Hf2GeSb [P6_3/mmc], Va_Ge^{0}, 32-atom host supercell / r2SCAN / average nearest-neighbor outward relaxation at the defect site -0.029 Å / largest host-atom relaxation distance 0.060 Å
HoVO4 [I41/amd], (110) surface, 5.0 Å film / r2SCAN (remark: doubtful: the reference from which the result counts may be unsound) / E_surf 0.46 J m⁻²
β-GaSe [P63/mmc], Be substituting for Ga, 6.25% Be / r2SCAN+D3(BJ) / cell length a 3.753 Å / lattice constant c 15.72 Å / avg. dopant–NN distance (4 neighbors) 2.269 Å / ΔV_atom/V_atom -2.131 %
NaCl-type CuO / WC / density of states N(E) averaged over approximately EF ± 0.4 eV 0.729 states/eV per atom